ωB97M-V/SMD//B3LYP-D4 predicts that the sixth intermediate in the aqueous cleavage of the Si-N bond of Si(NH2)3-NHSi(OH)3 (a cluster model of silicon nitride) by HF with H3O⁺ (3 further explicit waters, etchant at 1 mol/L, its parts already together, associative path; at this point: adduct) has a Si-N WBO (bond to leaving group) of 0.45. r2SCAN gives an ordered alloy with Ag on 1 of 16 Cu sites in Cu (Fm-3m) (neutral Cu15Ag cell of symmetry Im-3m, in tension along [110], other stresses relaxed) a transverse strain along [001] at 1% tensile strain of -0.8 %, a transverse strain along [001] at 2.5% tensile strain of -2.1 %, a transverse strain along [001] at 5% tensile strain of -4.4 %, a transverse strain along [001] at 6.2% tensile strain of -5.7 %, a transverse strain along [001] at 7.5% tensile strain of -7.0 % and a transverse strain along [001] at 8.1% tensile strain of -7.7 %. ωB97X-D3(BJ) predicts that the RC for the gas-phase protolysis Ti(CH3CH(CH3)O)4 + HCOOH → Ti(CH3CH(CH3)O)3(HCOO) + CH3CH(CH3)OH (in the singlet electronic state) has an entropy relative to the separated reactants at 298 K and 1 bar of -178.3 J/(mol K) and a Hirshfeld fragment charge (first reactant) of -0.03 e. PBE0-D3(BJ)//ωB97X-D3(BJ) predicts that the reactant complex (RC) for the ligand-exchange reaction HfH(CH3O)3 + BH3 → HfH2(CH3O)2 + BH2OCH3 in the gas phase (in the singlet electronic state) (remark: not checked against measurements) has an enthalpy relative to the separated reactants at 298 K of -217.6 kJ/mol. RPBE predicts that diffusive transport of rhenium along the Rh(111)/TiN(111) coincidence interface (TiN terminated by Ti) (surface cell ratio 16:13, misorientation 13.9°, ε1 = -0.4% and ε2 = -0.4% in TiN) (remark: the same calculation in r2SCAN missed its lab check; an idealized interface; metastable, as the host can rebuild around the defect; not relaxed in its magnetic state) has an E_seg relative to the most stable bulk Rh site (negative = bound) of 0.20 eV. PBE0-D3(BJ)//ωB97X-D3(BJ) predicts that the gas-phase dissociative ionization e⁻ + CoCp(CO)(NMe3) → Co(CO)(NMe3)⁺ + Cp + 2 e⁻ (remark: not checked against measurements; the double hybrid and the other functionals disagree; a ground state's spin is unsure) has a 0 K thermochemical limit for the reaction of 8.44 eV. r2SCAN+rVV10//rev-vdW-DF2 gives the reaction Zr(CH3)Cl3* + H* → ZrCl3* + CH4* on Al-terminated D023-ZrAl3(110) (remark: this method puts whole depositions too far uphill) a reaction energy with each species adsorbed separately of 0.49 eV. optB88-vdW//rev-vdW-DF2 predicts that the elementary step *N2H4 → 2 *NH2 on Ru(0001) in the presence of 5.9 preadsorbed C2H5 species per nm² (slab area 1.02 × 10⁻¹⁴ cm² per cell) (remark: the same calculation in rev-vdW-DF2 missed its lab check on clean surfaces' barriers; any barrier to entering the layer is left out) has a transition-state energy relative to the gas-phase reactant of -0.26 eV. rev-vdW-DF2 predicts that the activated complex for oxygen diffusion into the silicon-terminated (10-12) face of NbSi2 (O coverage 1.0 atoms/nm², between the most stable surface site and the most stable subsurface site up to 2.15 Å deep) (remark: the saddle leads to a state with a displaced host atom) has a greatest distance moved by a host atom of 1.50 angstrom and a host-lattice strain energy of 1.78 eV. harmonic transition-state theory on optB88-vdW//rev-vdW-DF2 gives the reaction Ni(EtCp)* → Ni(cyclo[C(CHCH3)CHCHCHCH])* + H* on Ni(111) (remark: the same calculation in rev-vdW-DF2 missed its lab check on barriers; an adsorbate's ring lies on the surface, and has nearly left its metal) a log10 of the reverse rate constant in s⁻¹ at 300 °C, per site at unit coverages of 6.4. r2SCAN+rVV10 predicts that the etch reaction ZnCl2(s) + 2 H(Me2amd)(g) → Zn(Me2amd)2(g) + 2 HCl(g) (Me2amd = N,N'-dimethylacetamidinate) of solid ZnCl2 (Pna21) has an overall reaction energy, normalized per atom removed of 2.85 eV. HSE06 gives Bi(Zn) in ordered Mg0.25Zn0.75Se (P-43m) (chemically ordered alloy) a distance between Bi and its nearest neighbor Se in the -1 charge state of 2.79 angstrom and a magnitude of the Bi displacement from its lattice site for defect charge -1 of 0.83 angstrom. PBEsol ΔSCF on r2SCAN geometries gives C(B)–O(N) in hexagonal BN (at the measured lattice, charge 0, atom: B with 1 O at 1.39 Å and 2 N at 1.44 to 1.46 Å, 1.4 Å from the defect) (remark: such values missed their lab check, which had only other elements) a binding-energy shift of the B 1s photoemission peak from its position in the defect-free material of 0.83 eV. ωB97X-D3(BJ) predicts that the TS of the ligand exchange SiF4(g) + SiCl(CH3)3(g) → SiClF3(g) + SiF(CH3)3(g) (on the singlet potential energy surface) has an interatomic distance R(Si-F) of the cleaving bond of 1.79 angstrom, a MBO(Si–F) for the breaking bond of 0.69, an interatomic distance R(Si-Cl) of the cleaving bond of 2.48 angstrom, a MBO(Si–Cl) for the breaking bond of 0.48, a Si-Cl distance (forming bond) of 2.16 angstrom and a Mayer bond order between the bond-forming Si and Cl atoms of 0.85. PBEsol ΔSCF on r2SCAN+rVV10 geometries predicts that a surface Ta atom (bonded to 10 Ta, and to 2 Cl of the adsorbate; 0.2 Å above the adsorbate-free surface's top heavy atom; one of 2 alike) beside the adsorbed product of the step TiCl3* → TiCl2* + Cl* (earlier: TiCl4 dissociates at its bond to Cl) on bare Ta(110) (coverage 0.81 per nm²) (remark: its lab check passed, but had no case like this; may be in another magnetic state; the product may have lower forms) has an EB(Ta 4f7/2) (EF = 0, calibrated to one experimental line) of 22.33 eV and a binding energy offset of the tantalum 4f7/2 photoemission peak from the substrate's own peak of 0.77 eV. r2SCAN predicts that interstitial H in CaF2 (Fm-3m) (charge +1, D2h symmetry, atom: the defect's H, with 2 F and 2 Ca as neighbours) has a largest principal self-force constant with all other atoms frozen of 10.1 eV/Å², an on-site IFC (intermediate axis, other atoms fixed) of 9.78 eV/Å², a lowest eigenvalue of the single-atom Hessian (all other atoms frozen) of 3.56 eV/Å² and a decrease in harmonic zero-point energy on replacing hydrogen with deuterium of 76 meV. r2SCAN ΔSCF on r2SCAN+rVV10 geometries predicts that a surface O atom (bonded to Ta, and to Hf of the adsorbate; level with the adsorbate-free surface's top heavy atom) beside the adsorbed product of the step O-H* + O-Hf(NEtMe)3* → (O)2Hf(NEtMe)2* + HNEtMe (earlier: Hf(NEtMe)4 binds at O-H and loses NEtMe as HNEtMe) on amorphous Ta2O5 with 4.7 OH per nm² (coverage 0.79 per nm²) (remark: its lab check passed, but had no case like this; one small patch, and a learned potential made the glass; the surface is metastable, as it has a lower form; the product may have lower forms) has an O 1s core ionization energy (relative to the vacuum level of the surface with no adsorbate, calibrated using one experimental peak) of 534.70 eV, a binding energy offset of the oxygen 1s photoemission peak from the substrate's own peak of -0.54 eV, an initial-state contribution to the O 1s core-level shift relative to the substrate peak of -0.60 eV and a final-state term of ΔEB(O 1s) relative to the substrate peak of 0.06 eV. PBEsol gives the polar Pca2₁ phase of Hf0.75Zr0.25O2 with 12.5 cat.% Ga and compensating vacancies on 3.12% of O sites (fully relaxed, single Hf21Zr7Ga4O62 SQS) (remark: not checked against measurements) a one third of the trace of the optical dielectric tensor of 5.07. a mean-field microkinetic model on rev-vdW-DF2 (worse than guessing on published processes) gives thermal ALD of TiAl on Al-terminated γ-TiAl(110) from Ti(N(CH3)2)4, then Al(CH3)3 (doses: 10 Pa for 2 s then 100 Pa for 10 s, with 5 s purges) (remark: this model missed its lab check; the model has no sink for the precursor's carbon, so any that stays limits growth; saturation is unsure, as dense layers rebuild the surface; no growth of TiAl, with solid TiC favoured; that may be false, as this functional puts deposition too far uphill) a net Al gain per ALD cycle at a substrate temperature of 200 °C of 0.0056 atoms/nm² and a net Ti gain per ALD cycle at a substrate temperature of 200 °C of 0.00 atoms/nm². PBEsol on r2SCAN+rVV10 geometries gives a free-standing AlN (100) thin film of 6 cation layers (body-centred tetragonal, P42/mnm) (Miller indices referred to a 5.3 × 5.3 × 3.1 Å cell, 2×1 surface cell, 2 HF adsorbed per 33 Å² cell on each surface) (remark: not checked against measurements; sensitive to the arrangement of H) an abs. face-to-face vacuum-level offset of 0.00 eV. RPBE//r2SCAN+rVV10 predicts that the etch step *ReBr3 + *Br → ReBr4(g) (the Re is an adatom, and takes Br from the terrace) on Re(0001) with 3.8 Br/nm² on the terrace (periodic surface cell, 1.05 nm² in area) (remark: not checked against measurements; a structure isn't fully relaxed; other bonds change too) has an energy barrier of 0.36 eV. ωB97X-D3(BJ) predicts that Hf(CH3O)4 + OH → Hf(CH3O)3(HCHO) + H2O (abstraction, gas phase) has a reacting C-H bond length in reactant 1 of 1.10 angstrom, a MBO(C–H) for the reacting bond in the first reactant of 0.98, a first reactant's Hirshfeld charge on hafnium of 0.88 e and a Hirshfeld partial charge on C at the reaction center of the first reactant of -0.03 e. r2SCAN+rVV10 gives the reaction N-Ta(NtBu)(NEt2)2* + H → N-Ta(NtBu)(NEt2)* + HNEt2 (ligand's removal by a hydrogen atom; following N-H* + Ta(NtBu)(NEt2)3 → N-Ta(NtBu)(NEt2)2* + HNEt2; the grafted Ta is bonded to one N of the surface) on θ-TaN(0001) with 1 ML NH on the bulk-continuation N sites (slab model with a 0.89 nm² lateral cell) (remark: not checked against measurements; its electronic state is in doubt) a transition-state energy relative to the separated reactants of -0.19 eV and a barrier for the back reaction of the adsorbed products of 2.93 eV. r2SCAN gives Pt(Ga) in GaP (charge -3, atom: Ga with 4 P at 2.30 to 2.39 Å, 3.8 Å from the defect) a ground-state Bader charge of Ga of 0.77 e and a change in Ga Bader charge relative to the perfect crystal of -0.03 e. HSE06 on r2SCAN geometries gives a Ga atom (bonded to 4 O; to 5 O without the defect; 2.38 Å from the defect) at an O vacancy (charge +2; the missing O was bonded to 3 Ga; nearest metals Ga at 1.9 Å, Ga at 2.1 Å, Ga at 2.4 Å, Ga at 3.5 Å and Ga at 3.5 Å) in amorphous Ga2O3 (remark: such values missed their lab check; a learned potential made the glass) a gallium-71 quadrupolar coupling C_Q of 35.0 MHz. r2SCAN-D4/SMD//B3LYP-D4 gives the wet-etch step in which H2O2 cleaves the In-N bond of In(NH2)2(NH3)-NHIn(NH2)2(NH3), a cluster representing InN, in water without breaking its own O-O bond (microsolvated by 3 extra waters, 1 mol/L etchant, metal binds the entering ligand first) (remark: this method missed its lab check; includes the metal's uptake of water; the metal may hold too few waters; forms with a further bridge, which can be much lower, were left out) a free energy of the pre-reaction complex with respect to the isolated reactants at 25 °C of -219.9 kJ/mol, a ΔG of TS1 for In-O bond formation at 25 °C with respect to the separate reactants of -204.6 kJ/mol, a Gibbs free energy of the intermediate (bond intact, new non-water ligand on the metal) relative to the separated reactants at 25 °C of -237.5 kJ/mol, a Gibbs energy of the In–N cleavage transition state (TS2) at 25 °C measured from the reactants at infinite separation of -191.7 kJ/mol and a G(product complex) − G(separated reactants) at 25 °C of -214.9 kJ/mol. PBEsol on r2SCAN geometries gives antimony in place of an ruthenium atom in amorphous Ru80P20 (averaged over sites) (remark: the same calculation in r2SCAN missed its lab check; a learned potential made the glass; some hops end in hardly any well; sites were chosen for an easy hop of the host's atom) a relative activation energy for vacancy hopping vs Ru (barrier difference less binding) of -1.02 eV. r2SCAN+rVV10 gives the reaction Ge-S + H2 → Ge-H + H-S of one molecule with one Ge-S bond in amorphous GeS2 (at one 2.22 Å bond picked as typical, with the attacked Ge bonded to 4 S, and the leaving S to 2 Ge at an angle of 106° to the bond, with the molecule beside it, before it reacts) (remark: a learned potential made the glass) a Ge(attacked)–S(leaving) distance of 2.22 angstrom, a distance of the molecule's attacking hydrogen atom from the attacked germanium atom of 3.78 angstrom, a distance of the transferred hydrogen from the incoming molecule's attacking hydrogen of 0.75 angstrom and a S···H distance (leaving atom to transferred atom) of 3.50 angstrom. r2SCAN on HSE06 geometries predicts that La on Hf's site next to S on O's site in monoclinic HfO2 (P21/c) (charge 0, spin 1/2, on the O site with 3 Hf at a mean 2.08 Å, about C1 symmetry, nucleus: Hf with 6 O at 2.04 to 2.24 Å and 1 S at 2.45 Å, 2.45 Å from the atom with the most spin) (remark: this charge is never the stable one; the isotropic part lacks core polarization) has an isotropic hyperfine coupling constant of ¹⁷⁷Hf of 6.22 MHz and a dipolar ¹⁷⁷Hf hyperfine coupling constant T (A∥ = a_iso + 2T) of 2.60 MHz. harmonic transition-state theory on rev-vdW-DF2 gives the dissociation of adsorbed CH3CHCH2 into adsorbed CH2CHCH2 and H on Ir(100) (remark: this method missed its lab check on barriers) a log₁₀ of the forward rate constant kf (s⁻¹) at 200 °C of 10.3, a log₁₀ of the forward rate constant kf (s⁻¹) at 300 °C of 10.6, a log₁₀ of the forward rate constant kf (s⁻¹) at 400 °C of 10.9, a log10 of the reverse rate constant in s⁻¹ at 300 °C, per site at unit coverages of 5.3 and a log10 of the reaction probability per incident gas molecule at 300 °C of 0.0. r2SCAN gives Mg(Si) in 4H-SiC (P63mc) (4H polytype, charge +1, C3v symmetry, local vibrational mode: the 2nd highest of 3, mostly of atoms other than the defect's Mg, degenerate, in a phonon gap) (remark: its lab check passed, but had no case like this) a wave number within the harmonic approximation of 652 1/cm. r2SCAN+rVV10 gives the reaction SnH2* → Sn* + H2(g) (elimination from an adsorbed fragment; the group's H leaves with one of its own H atoms) bridging neighbouring atoms of two dimers in one row (Ge and Ge) on otherwise H-covered Ge(001)-2×1 (2.56 nm² cell) a zero-point correction to the activation barrier of -0.09 eV and a change in zero-point energy on reaction to the separated products of -0.07 eV.